Computed values

compound; symmetry; system; method; remark; density of states within about 0.4 eV of the Fermi level [states/eV per atom]
AgCu3; P4/mmm; neutral missing Cu atom (v_Cu) (next to 12 Cu), simulation box of 32 atoms; SOGGA; -; 0.291
Y4SiPTe2; P2/m; neutral antisite P on the Si sublattice (P_Si), simulation box of 32 atoms; HISS; -; 0.264
Sc8As3Se4; C2/m; Sn substituting for As (site 2 of 2), 1 in 6; mBEEF; -; 0.464
Ge3SiC; C2/m; -; r2SCAN+SOC; -; 0.063
W2Ru3Co3; P-6m2; Mo incorporated on the W sublattice (Mo_W) (site 2 of 2), site fraction 1/6; HSE12s; -; 0.406
Y2CuGa; P4/mmm; Hg substituting for Ga, 1 in 8; AM05; -; 0.763
RuRhAlSi; F-43m; -; SCAN; -; 0.326
NaCl-type HfC; -; Ni incorporated on the Hf sublattice (Ni_Hf), site fraction 1/16; r²SCAN; -; 0.170
A15 Zr3Au; Pm-3n; In incorporated on the Au sublattice (In_Au), site fraction 1/8; r²SCAN; -; 0.907
RhPdNi2Ge2; P4mm; neutral missing Rh atom (v_Rh), simulation box of 24 atoms; DFT-LDA; -; 0.374
ordered Mg0.5Cd0.5Sn4Te5; P4/m; -; DFT-LDA; doubtful; 0.143
PdAgTl2Cl6; Fm-3m; -; GGA-PBEsol; -; 0.235
Sc5Sn2Sb; I4/mcm; neutral missing Sc atom (v_Sc) (11-fold site), simulation box of 32 atoms; r²SCAN; doubtful: the average over energy may be far from the value at the Fermi level itself, and can even change the other way; 1.003
ScPd2Ga; Fm-3m; -; GGA-PBEsol; -; 0.510
HfPd6Zn5; Cmmm; neutral antisite Hf on the Zn sublattice (Hf_Zn) (site 1 of 3), simulation box of 36 atoms; r²SCAN; -; 0.389
Ti3Ta3Si4; C2; Sb substituting for Si (site 3 of 3), 1 in 12; r2SCAN+SOC; -; 0.345